First-principles data

Q: What does HSE06 on r2SCAN geometries give for Ni_i at the core of the undissociated screw dislocation in cubic GaP (gallium(III) phosphide) (F$\bar{4}$3m) (Burgers vector 1/2⟨110⟩, line along ⟨110⟩, core structure: glide set, reconstructed with a double period, one defect per 15.4 Å of line) (remark: the same calculation in r2SCAN missed its lab check in Si)?
A: The dislocation binding energy for a Fermi level 0.4 eV above the valence band maximum, positive if attractive is 0.92 eV and the dislocation binding energy for a Fermi level 1.74 eV above the valence band maximum, positive if attractive is 1.49 eV.

Q: What does DFT (r2SCAN) give for interstitial hafnium atom at a 90° Shockley partial dislocation in cubic Si (elemental silicon) (Fd$\bar{3}$m) (Burgers vector 1/6⟨112⟩, line along ⟨110⟩, glide plane (111), core structure: glide set, with the single-period reconstruction, one defect per 15.4 Å of line) (remark: this method missed its lab check; the clean core has a lower form, which was corrected for)?
A: The dislocation binding energy for a Fermi level 0.08 eV above the valence band maximum, positive if attractive is 1.27 eV and the dislocation binding energy for a Fermi level 0.59 eV above the valence band maximum, positive if attractive is 1.45 eV.

Task: estimate the RPBE on PBEsol geometries result for interstitial S at the 1/2⟨111⟩ screw dislocation in Ta (Im-3m) (Burgers vector 1/2⟨111⟩, line along ⟨111⟩, one defect per 8.5 Å of line) (remark: the same calculation in r2SCAN missed its lab check).
Answer: segregation energy to the dislocation, sign chosen so that positive means attraction 0.78 eV

Q: What does HSE06 on r2SCAN geometries give for Fe substituting for Si at the 30° Si-core basal Shockley partial in hexagonal SiC (carborundum) (P6$_3$mc) (4H polytype, Burgers vector 1/3⟨1-100⟩, line along ⟨11-20⟩, glide plane (0001), core structure: glide set, with its core atoms paired along the line, one defect per 12.3 Å of line) (remark: the same calculation in r2SCAN missed its lab check in Si)?
A: The dislocation binding energy for a Fermi level 0.72 eV above the valence band maximum, positive if attractive is 1.90 eV and the dislocation binding energy for a Fermi level 2.96 eV above the valence band maximum, positive if attractive is 0.73 eV.

Task: estimate the HSE06 on r2SCAN geometries result for Ga-site Ni at the 90° As-core Shockley partial in cubic GaAs (gallium(III) arsenide) (F$\bar{4}$3m) (Burgers vector 1/6⟨112⟩, line along ⟨110⟩, glide plane (111), core structure: glide set, with the double-period reconstruction, one defect per 16.0 Å of line) (remark: the same calculation in r2SCAN missed its lab check in Si; includes the potential of a charged line, which depends on the cell).
Answer: defect–dislocation interaction energy at E$_F$ = E$_g$/2 above the VBM, attraction counted as positive, charge -2 at the core and -1 in bulk 0.82 eV and binding energy to the dislocation in charge state -1 (positive = attractive) 0.60 eV

Q: What does HSE06 on r2SCAN geometries give for C_As at the As core of the 90° Shockley partial dislocation in cubic AlAs (aluminium arsenide) (F$\bar{4}$3m) (Burgers vector 1/6⟨112⟩, line along ⟨110⟩, glide plane (111), core structure: glide set, with the double-period reconstruction, one defect per 16.1 Å of line) (remark: the same calculation in r2SCAN missed its lab check in Si; includes the potential of a charged line, which depends on the cell)?
A: The binding energy to the dislocation in charge state -1 (positive = attractive) is 0.98 eV.

Task: estimate the dielectric-dependent r2SCAN hybrid on r2SCAN geometries result for interstitial Ag at the Lomer edge dislocation in Ge (Fd-3m) (Burgers vector 1/2⟨110⟩, line along ⟨110⟩, glide plane (001), core structure: 5/7 ring, one defect per 16.1 Å of line) (remark: the same calculation in r2SCAN missed its lab check in Si; an electronic state is unsure; the crystal between the cell's cores is strongly sheared).
Answer: binding energy to the dislocation in charge state +1 (positive = attractive) 1.15 eV

Q: What does HSE06 on r2SCAN geometries give for interstitial nitrogen atom at a 30° Shockley partial dislocation in cubic C (carbon) (Fd$\bar{3}$m) (Burgers vector 1/6⟨112⟩, line along ⟨110⟩, glide plane (111), core structure: glide set, with its core atoms paired along the line, one defect per 10.1 Å of line) (remark: the same calculation in r2SCAN missed its lab check in Si)?
A: The binding energy to the dislocation in charge state 0 (positive = attractive) is 4.37 eV, the binding energy to the dislocation in charge state +1 (positive = attractive) is 4.88 eV and the binding energy to the dislocation in charge state -1 (positive = attractive) is 5.24 eV.

Task: estimate the HSE06 on r2SCAN geometries result for F_N at an a-type edge threading dislocation in hexagonal GaN (gallium(III) nitride) (P6$_3$mc) (Burgers vector 1/3⟨11-20⟩, line along [0001], glide plane (1-100), core structure: 5/7 ring, one defect per 10.4 Å of line) (remark: the same calculation in r2SCAN missed its lab check in Si).
Answer: dislocation binding energy for a Fermi level 1.6 eV above the valence band maximum, positive if attractive 2.42 eV and dislocation binding energy for a Fermi level 2.8 eV above the valence band maximum, positive if attractive 4.58 eV

Q: What does dielectric-dependent r2SCAN hybrid on r2SCAN geometries give for Ga-site Si at the 30° Sb-core Shockley partial in cubic GaSb (gallium(III) antimonide) (F$\bar{4}$3m) (Burgers vector 1/6⟨112⟩, line along ⟨110⟩, glide plane (111), core structure: glide set, with its core atoms paired along the line, one defect per 17.3 Å of line) (remark: the same calculation in r2SCAN missed its lab check in Si; includes the potential of a charged line, which depends on the cell; an electronic state is unsure)?
A: The binding energy to the dislocation in charge state +1 (positive = attractive) is 0.05 eV.

Task: estimate the r2SCAN on PBEsol geometries result for Sb substituting for W at a ⟨100⟩ edge dislocation in cubic W (wolfram) (Im$\bar{3}$m) (Burgers vector ⟨100⟩, line along ⟨011⟩, glide plane (011), one defect per 8.9 Å of line) (remark: this method missed its lab check).
Answer: segregation energy to the dislocation, sign chosen so that positive means attraction 2.28 eV

Task: estimate the HSE06 on r2SCAN geometries result for P-site Ge at the 30° In-core Shockley partial in cubic InP (indium(III) phosphide) (F$\bar{4}$3m) (Burgers vector 1/6⟨112⟩, line along ⟨110⟩, glide plane (111), core structure: glide set, with its core atoms paired along the line, one defect per 16.7 Å of line) (remark: the same calculation in r2SCAN missed its lab check in Si; includes the potential of a charged line, which depends on the cell).
Answer: dislocation binding energy for a Fermi level 0.83 eV above the valence band maximum, positive if attractive 0.70 eV and dislocation binding energy for a Fermi level 1.33 eV above the valence band maximum, positive if attractive 0.20 eV

Task: estimate the DFT (r2SCAN) result for interstitial C at the ⟨a+c⟩ mixed TD in hexagonal AlN (aluminium nitride) (P6$_3$mc) (Burgers vector 1/3⟨11-23⟩, line along [0001], glide plane (1-100), lowest core structure found, one defect per 10.0 Å of line) (remark: this method missed its lab check in Si; may not be converged with the cell's size).
Answer: dislocation binding energy for a Fermi level 0.9 eV above the valence band maximum, positive if attractive 5.41 eV and dislocation binding energy for a Fermi level 3.58 eV above the valence band maximum, positive if attractive 6.01 eV